{"formula": "model SiOCH: methylated a-SiO2, 2.8 Si-CH3 nm⁻², 1.4 OH nm⁻²", "case": "reaction O-H* + TiBr4 → O-TiBr3* + HBr at a full inhibitor layer of (dimethylamino)trimethylsilane (bound by SiMe3(NMe2) + H* → SiC3H9* + C2H7N; 0.7 per nm²), 1.45 nm² cell, gas at 10 Pa", "xc": "transition-state theory on optB88-vdW//r2SCAN+rVV10", "remark": "not checked against measurements; one patch of a glass that a learned potential made; the slab may have a lower form; with estimated vibrations", "Arrhenius parameter Ea for the rate constant from the adsorbed state at 400 °C [eV]": 0.89, "log10 of the rate constant from the adsorbed state in s⁻¹ at 400 °C": 6.4, "log10 of the back-reaction rate constant in s⁻¹ at 400 °C": 8.1, "Arrhenius activation energy for desorption of the gaseous product at 400 °C [eV]": 0.38, "decadic logarithm of the rate constant for release of the gaseous product from the surface in s⁻¹ at 400 °C": 10.8, "log10 of the reaction probability per surface collision at 400 °C": -6.3}
{"formula": "a-HfO2 slab with 6.7 surface OH per nm²", "case": "reaction O-H* + InMe3 → O-InMe2* + CH4 (InMe3 = trimethylindium), 1.19 nm² cell, gas at 10 Pa", "xc": "transition-state theory on optB88-vdW//r2SCAN+rVV10", "remark": "r2SCAN+rVV10 missed its lab check on sticking probabilities; one patch of a glass that a learned potential made", "Arrhenius parameter Ea for the rate constant from the adsorbed state at 250 °C [eV]": 0.32, "log10 of the rate constant from the adsorbed state in s⁻¹ at 250 °C": 9.5, "log10 of the back-reaction rate constant in s⁻¹ at 250 °C": 0.0, "log10 of the reaction probability per surface collision at 250 °C": 0.0}